Task: estimate the MACE-MPA-0 (machine-learned potential) result for HfMo2CrN4 in P3m1.
Answer: Voigt–Reuss–Hill shear modulus 135.2 GPa, polycrystalline Young's modulus (Hill) 353.3 GPa, elastic tensor component C11 439.6 GPa, elastic tensor component C12 179.1 GPa, elastic tensor component C13 238.2 GPa and elastic tensor component C33 592.9 GPa